Task: estimate the r²SCAN result for the 99Ru nuclear gamma resonance (NGR) spectrum of Sr2Ru5B4 [No. 69].
Answer: ⟨δ⟩ relative to Ru metal -0.15 mm/s

Task: estimate the r²SCAN result for the 99Ru Mössbauer spectrum of ZrRu3Ga2 [P-3m1].
Answer: ⟨δ⟩ relative to Ru metal -0.48 mm/s

Task: estimate the r²SCAN result for the 99Ru nuclear gamma resonance (NGR) spectrum of CrMn2Ru5 [No. 8].
Answer: ⟨δ⟩ relative to Ru metal 0.03 mm/s

Q: What does r²SCAN give for the 99Ru nuclear gamma resonance (NGR) spectrum of Hf5Ru6Zn [No. 71]?
A: The ⟨δ⟩ relative to Ru metal is -0.18 mm/s.

Q: What does r²SCAN give for the 99Ru Mössbauer spectrum of ZrRuSn [P-62m]?
A: The ⟨δ⟩ relative to Ru metal is -0.34 mm/s.

Q: What does r²SCAN give for the 99Ru Mössbauer spectrum of NaBa4Ru3O12 [P63mc]?
A: The ⟨δ⟩ relative to Ru metal is 0.05 mm/s.

Q: What does r²SCAN give for the 99Ru nuclear gamma resonance (NGR) spectrum of Ti6VRu5 [No. 71]?
A: The ⟨δ⟩ relative to Ru metal is 0.05 mm/s.

Q: What does r²SCAN give for the 99Ru nuclear gamma resonance (NGR) spectrum of Y3BiRu4O14 [No. 166]?
A: The ⟨δ⟩ relative to Ru metal is -0.27 mm/s.

Q: What does r²SCAN give for the 99Ru nuclear gamma resonance (NGR) spectrum of Y5Ru4Pd [No. 123]?
A: The ⟨δ⟩ relative to Ru metal is -0.19 mm/s.

Q: What does r²SCAN give for the 99Ru nuclear gamma resonance (NGR) spectrum of Ru3PdAl4 [No. 47]?
A: The ⟨δ⟩ relative to Ru metal is -0.44 mm/s.

Task: estimate the r²SCAN result for the 99Ru nuclear gamma resonance (NGR) spectrum of ordered Hf0.2Zr0.8Ru [No. 123].
Answer: ⟨δ⟩ relative to Ru metal -0.06 mm/s

Q: What does r²SCAN give for the 99Ru nuclear gamma resonance (NGR) spectrum of CaRu4Si2 [No. 65]?
A: The ⟨δ⟩ relative to Ru metal is -0.07 mm/s.

Q: What does r²SCAN give for the 99Ru nuclear gamma resonance (NGR) spectrum of Sc4Ru3Al [No. 166]?
A: The ⟨δ⟩ relative to Ru metal is -0.08 mm/s.

Q: What does r²SCAN give for the 99Ru Mössbauer spectrum of Sc2TiRu3 [P4/mmm]?
A: The ⟨δ⟩ relative to Ru metal is -0.06 mm/s.

Q: What does r²SCAN give for the 99Ru nuclear gamma resonance (NGR) spectrum of Sr2Ru7B8 [No. 84]?
A: The ⟨δ⟩ relative to Ru metal is -0.24 mm/s.

Q: What does r²SCAN give for the 99Ru nuclear gamma resonance (NGR) spectrum of TaRuB [No. 51]?
A: The ⟨δ⟩ relative to Ru metal is -0.09 mm/s.